1. Pd<sub>7</sub>B<sub>3</sub> (P6<sub>3</sub>mc, hexagonal), (10-10) surface: RPBE surface energy σ 1.19 J m-2
2. CaNiF6 (R-3), (01-12) surface, no spin: DFT (r2SCAN) surface energy σ 0.37 J m-2
3. Ca<sub>4</sub>As<sub>2</sub>S (I-42d, tetragonal), (211) surface: r²SCAN+rVV10 surface energy σ 0.92 J m-2
4. ThIr<sub>2</sub>Si<sub>2</sub> (I4/mmm, tetragonal), (103) surface: DFT (r2SCAN) surface energy σ 1.67 J m-2
5. Be<sub>7</sub>Cd<sub>8</sub>SnSi<sub>16</sub>As<sub>32</sub> (I-4, tetragonal), (103) surface: DFT (r2SCAN) surface energy σ 0.70 J m-2
6. RhZn<sub>8</sub>Si<sub>7</sub>Sb<sub>16</sub> (I-4, tetragonal), (105) surface: DFT (PBEsol) surface energy σ 0.61 J m-2
7. CaCu<sub>9</sub>Si<sub>2</sub> (I4<sub>1</sub>/amd, tetragonal), (210) surface: DFT (r2SCAN) surface energy σ 1.37 J m-2
8. corundum (aluminum oxide), (11-23) surface: r²SCAN+rVV10 surface energy σ 2.40 J m-2; vs experiment: Al2O3 (R-3c): mean surface energy = 1 J/m² (from equilibrium with liquid nickel, sessile drop)
9. ScAuGe (P63mc), (10-13) surface: DFT (r2SCAN) surface energy σ 1.30 J m-2
10. ScPt<sub>2</sub>B (P6<sub>2</sub>22, hexagonal), (11-20) surface: DFT (r2SCAN) surface energy σ 1.87 J m-2
11. Fe<sub>5</sub>SiB<sub>2</sub> (I4/mcm, tetragonal), (211) surface: DFT (r2SCAN) surface energy σ 2.46 J m-2
12. Ca<sub>3</sub>CuNi<sub>4</sub>(SO<sub>4</sub>)<sub>8</sub> (P-1, triclinic), (01-1) surface: r²SCAN+U surface energy σ 0.53 J m-2
13. La2Zn3Ga5 (Ibam), (021) surface: DFT (r2SCAN) surface energy σ 1.10 J m-2
14. Sc<sub>6</sub>Rh<sub>2</sub>Sn (Immm, orthorhombic), (110) surface: DFT (r2SCAN) surface energy σ 1.30 J m-2
15. Ta<sub>4</sub>Ga<sub>2</sub>N (Pbam, orthorhombic), (041) surface: DFT (r2SCAN) surface energy σ 2.41 J m-2
16. Mn<sub>6</sub>Si<sub>2</sub>B (P-62m, hexagonal), (21-31) surface: DFT (r2SCAN) surface energy σ 2.06 J m-2
17. ScAuAl<sub>2</sub> (Cmcm, orthorhombic), (132) surface: r²SCAN+rVV10 surface energy σ 1.59 J m-2
18. CaGdMg<sub>2</sub> (P4/mmm, tetragonal), (001) surface: r²SCAN+rVV10 surface energy σ 0.82 J m-2
19. MgNi<sub>2</sub>O<sub>4</sub> (I4<sub>1</sub>/amd, tetragonal), (001) surface: r²SCAN+U+rVV10 surface energy σ 1.06 J m-2
20. niobium indium carbide MAX phase, (10-11) surface: DFT (r2SCAN) surface energy σ 1.98 J m-2
21. tetragonal Bi2SnMg(114) (I-42d): r²SCAN+rVV10 surface energy σ 0.56 J m-2
22. ScMg<sub>2</sub>Au<sub>3</sub> (P-3m1, trigonal), (11-20) surface: DFT (r2SCAN) surface energy σ 1.05 J m-2
23. Ge<sub>3</sub>Te<sub>4</sub> (R-3m, rhombohedral), (01-15) surface: r²SCAN+D4 surface energy σ 0.30 J m-2
24. monoclinic trinickel tetraselenide, (100) surface, non-spin-polarized: RPBE surface energy σ 0.17 J m-2